Zr2NbVO8F2 in Cm | r2SCAN (remark: doubtful) | mean electron effective mass: 1.92 m_e
Cs2NaLiGe2F12 in C2 | r2SCAN | mean electron effective mass: 0.64 m_e
Tl3OAt in P63/mmc | EV93 | mean electron effective mass: 0.26 m_e
BeAg2SiSe4 in I-4, tetragonal | r2SCAN | mean electron effective mass: 0.17 m_e